Calculated properties

| Crystal | Symmetry | Case | Functional | Remark | Result | measured |
|---|---|---|---|---|---|---|
| cubic FeNbV₂ | Fm3̄m | - | r²SCAN | - | density 7.801 g/cm3; average nearest-neighbor distance 2.588 Å; lattice constant a 5.976 Å; mean distance between the niobium site and the 8 closest atoms 2.588 Å | - |
| cubic V₃P | Pm3̄n | - | r2SCAN+SOC | doubtful: the average over energy may be far from the value at the Fermi level itself, and can even change the other way | density of states within about 0.2 eV of the Fermi energy 0.590 states/eV per atom | - |
| tetragonal ordered Mg₀.₂₅Cd₀.₂₅Zn₀.₅O | I4̄m2 | (001) biaxial strain, ε = +1% | r²SCAN | - | strain energy 1.369 meV atom⁻¹; mean in-plane stress σ_∥ (positive = tensile) 2.149 GPa | - |
| monoclinic ordered SrCaMgAs₀.₅P₁.₅ | Cm | strained +2.25% in shear between [001] and [010] | MACE-MPA-0 (machine-learned potential) | without LO-TO splitting | top zone-centre optical mode 311 1/cm | - |
| In5Sn | Cmmm | - | HSE06 | without LO-TO splitting | top zone-centre optical mode 107 1/cm | - |
| RbClF | I4/mmm | - | HSE06 | - | calculated VBM–CBM gap 4.75 eV | - |
| CaRuRhAs2 | I-4m2 | - | r²SCAN | - | atomic volume 18.6 Å³ per atom | - |
| tetragonal Ga₄NSbPAs | I4̄ | - | r²SCAN | - | enthalpy of formation -0.27 eV per atom | - |
| orthorhombic Al₂NbTi | Pmn2₁ | - | rSCAN | doubtful: it includes the strain energy of another functional's geometry | enthalpy of mixing ΔH_mix from the Pnma end members TiAl and NbAl -8.100 meV atom⁻¹ | - |
| VNbO5 | P4/nmm | - | PET-OMat-S+D3(BJ) (machine-learned potential) | - | atomic volume 13.8 Å³ per atom | - |
| HgSb2Te2Cl2 | C2/m | - | PBEsol | - | Debye temperature from elastic constants 117.5 K | - |
| monoclinic ordered Na₀.₂K₀.₄Rb₀.₄F | C2/m | - | PET-MAD-S 1.6+D3(BJ) (machine-learned potential) | - | bulk modulus B 34 GPa | - |
| fergusonite lanthanum niobate | - | (010) biaxial strain, ε = -1% | r²SCAN | - | min. optical phonon freq. at Γ (imag. as negative) 86.39 1/cm; orientationally averaged electronic relative permittivity ε_r,∞ 4.433; direction-averaged n(0) 2.105 | unstrained LaNbO4 (C2/c): refractive index = 2.2 (at 589 nm, greatest principal value) |
| orthorhombic Ag₂SrTe₂ | Fmmm | - | HSE06 | - | calculated VBM–CBM gap 1.30 eV | - |
| Nb8Ga | Fmmm | - | r²SCAN | - | enthalpy of formation -0.06 eV per atom | - |
| trigonal Sr₂TeI₂ | P3̄m1 | (0001) biaxial strain, ε = +2% | HSE06+D3 | without LO-TO splitting | top zone-centre optical mode 145 1/cm | - |